{"compound": "a-In-Ga-O (cation ratio In:Ga = 1:1)", "system": "O atom (bonded to 2 In and 2 Ga; to 1 In and 2 Ga without the defect; 2.81 Å from the defect) at an O vacancy (charge +2; the missing O was bonded to 1 In and 2 Ga; nearest metals Ga at 1.8 Å, Ga at 2.3 Å, In at 2.5 Å, In at 3.1 Å and In at 3.4 Å)", "method": "HSE06 on r2SCAN geometries", "remark": "such values missed their lab check; a learned potential made the glass", "¹⁷O QCC (C_Q) [MHz]": -2.43}